| compound | symmetry | theory | result |
|---|---|---|---|
| CuAlSSe | Pmm2, No. 25 | PBEsol | heat of formation -0.70 eV atom⁻¹ |
| CaMgGeSe3 | P-6, No. 174 | HSEsol | calculated bandgap 0.00 eV |